1. Sr5V3O13 (P63/m): r2SCAN and HSE06 highest longitudinal-optic (LO) polar mode frequency 916 cm^-1
2. ZnGeTeO6 (P312), temperature: 600 K: r2SCAN a-axis lattice thermal conductivity 4.1 W/mK, κ_ph ∥ b 4.1 W/mK, κ_ph ∥ c 2.8 W/mK
3. HfCuSi2 (P4/nmm): r2SCAN λ 0.38, Σλ_ν/λ for the three lowest phonon branches (ν = 1–3) 19 %, superconducting transition temperature 0.24 K, T_c (anisotropic) 0.27 K, superconducting transition temperature from the McMillan formula 0.29 K, superconducting transition temperature from the Allen–Dynes formula 0.29 K
4. Sr3FeSbO7 (I4mm): r2SCAN+U and HSE06 frequency of the most intense IR-active phonon 296 cm^-1, band strength A of the most intense IR absorption 1560 km/mol, ΣI_IR 9501 km/mol, highest longitudinal-optic (LO) polar mode frequency 803 cm^-1
5. cryolite-type sodium hexafluorochromate(III): r2SCAN+U and HSE06 highest longitudinal-optic (LO) polar mode frequency 621 cm^-1
6. sodalite-type Li4Be3(PO4)3Cl: r2SCAN (remark: signs depend on the cell's orientation) d14 coefficient for second-harmonic generation 0.46 pm/V
7. SrAg2S2 (P-3m1), electrons: r2SCAN + SOC S at carrier concentration 1e+18 cm⁻³ and T = 300 K -290 uV/K, S at carrier concentration 1e+19 cm⁻³ and T = 300 K -119 uV/K, S at carrier concentration 1e+20 cm⁻³ and T = 300 K -33 uV/K
8. Ag2Mo2O7 (P-1), holes: HSE06 + SOC S at carrier concentration 1e+18 cm⁻³ and T = 600 K 753 uV/K, S at carrier concentration 1e+19 cm⁻³ and T = 600 K 555 uV/K, S at carrier concentration 1e+20 cm⁻³ and T = 600 K 358 uV/K, S at carrier concentration 1e+21 cm⁻³ and T = 600 K 172 uV/K
9. Te4O9 (R-3), mobile electrons: HSE06 + SOC S at carrier concentration 1e+18 cm⁻³ and T = 300 K -508 uV/K, S at carrier concentration 1e+19 cm⁻³ and T = 300 K -312 uV/K, S at carrier concentration 1e+20 cm⁻³ and T = 300 K -133 uV/K, S at carrier concentration 1e+21 cm⁻³ and T = 300 K -36 uV/K
10. SbO2F (Cc), temperature: 300 K: r2SCAN phonon frequency below which 50% of the heat is carried 76 cm^-1, phonon frequency below which 90% of the heat is carried 136 cm^-1
11. β-barium metaphosphate, temperature: 300 K: r2SCAN a-axis κ_ph within one 100 nm crystallite 2.7 W/mK, κ_L ∥ b (within one 100 nm grain) 0.95 W/mK, lattice thermal conductivity along the c axis within a single 100 nm grain 0.97 W/mK
12. LiSrBi (Pnma), temperature: 600 K: r2SCAN+rVV10 a-axis lattice thermal conductivity 1.2 W/mK, κ_ph ∥ b 1.4 W/mK, κ_ph ∥ c 0.91 W/mK
13. Bi2Cu5B4O14 (P-1): r2SCAN spontaneous electric polarisation (P_s) 0.0 μC cm⁻²
14. β-silicon triboride: r2SCAN hole Fröhlich coupling constant 0.18, electron Fröhlich coupling constant 0.16
15. Cu4Ga3AlSe8 (P1): r2SCAN (remark: signs depend on the cell's orientation) piezoelectric modulus d21 -0.1 pC/N, piezoelectric modulus d22 0.1 pC/N, piezoelectric modulus d23 0.1 pC/N, piezoelectric modulus d24 0.2 pC/N, piezoelectric modulus d25 0.4 pC/N, piezoelectric modulus d26 0.2 pC/N
16. CuInF6 (R-3), temperature: 300 K: r2SCAN size of cubic forces relative to harmonic forces in per cent for classical thermal motion 20, percentage of the inverse lifetime of heat-carrying phonons due to four-phonon collisions 9, percent of lattice heat conduction due to interband phonon tunneling 4
17. Zn2Ta2O7 (C2/m), p-type conduction: r2SCAN + SOC S at carrier concentration 1e+18 cm⁻³ and T = 900 K 822 uV/K, S at carrier concentration 1e+19 cm⁻³ and T = 900 K 623 uV/K, S at carrier concentration 1e+20 cm⁻³ and T = 900 K 425 uV/K, S at carrier concentration 1e+21 cm⁻³ and T = 900 K 228 uV/K
18. trititanium aluminide (P63/mmc): r2SCAN λ 0.22, Σλ_ν/λ for the three lowest phonon branches (ν = 1–3) 21 %, superconducting transition temperature 0.00 K, T_c (anisotropic) 0.00 K, renormalized Sommerfeld coefficient γ_0(1 + λ_ep) 5.6 mJ/(K² mol of formula units), D(E_F) including both spins 0.48 per eV per atom
19. Cu3VTe3Se (R3m), p-type conduction: r2SCAN + SOC (remark: The undoped crystal's own electrons and holes change the coefficient by 10 μV/K or more up to 10¹⁸ per cm³ at 600 K and up to 10¹⁹ at 900 K, and the second set's often at heavier doping and lower temperature too. Those values hang on the gap, and on giving electrons and holes the same relaxation time. r2SCAN usually makes a gap too narrow. HSE06 gives these bands a gap of 1.03 eV) S at carrier concentration 1e+18 cm⁻³ and T = 300 K 391 uV/K, S at carrier concentration 1e+19 cm⁻³ and T = 300 K 201 uV/K, S at carrier concentration 1e+20 cm⁻³ and T = 300 K 75 uV/K, S at carrier concentration 1e+21 cm⁻³ and T = 300 K 51 uV/K
20. Ag2CO3 (P21/m): HSE06 + SOC intrinsic thermopower at 900 K -251 uV/K
21. CsLaCdTe3 (Cmcm): r2SCAN+rVV10 1D u_rms(Cs) at 298 K 0.170 Å, 1D u_rms(La) at 298 K 0.121 Å, 1D u_rms(Cd) at 298 K 0.139 Å, 1D u_rms(Te) at 298 K 0.127 Å
22. KNaThF6 (P-3), temperature: 300 K: r2SCAN phonon thermal conductivity (κ_ph) 1.2 W/mK, lattice thermal conductivity without isotope scattering 1.2 W/mK, lattice thermal conductivity κ_L for 100 nm grains 1.1 W/mK, thermal diffusivity due to phonons 0.47 mm²/s, C_V 2.48 MJ/(m³ K), heat-capacity-weighted anharmonic linewidth-to-frequency ratio in percent 5.0
23. AgHg2AlSe4 (I-42m): r2SCAN+rVV10 and r2SCAN largest squared electromechanical coupling factor for thickness-shear vibration 8.9 %, maximum clamped-film piezoelectric constant e_31,f 0.70 C/m2, maximum thin-film energy harvesting figure of merit 2.8 GPa
24. Ba5Nd8Mn4O21 (I4/m), temperature: 300 K: r2SCAN+U phonon thermal conductivity (κ_ph) 1.1 W/mK, lattice thermal conductivity without isotope scattering 1.1 W/mK, lattice thermal conductivity κ_L for 100 nm grains 1.1 W/mK, thermal diffusivity due to phonons 0.50 mm²/s, C_V 2.26 MJ/(m³ K), heat-capacity-weighted anharmonic linewidth-to-frequency ratio in percent 7.4